Computed values

B3LYP-D4/C-PCM run on the first intermediate in the aqueous cleavage of the Si-F bond of Si(OH)3-F by water, 4 further explicit waters, in pure water, associative path; at this point: adduct finished: Si–F distance to the leaving group = 1.713 angstrom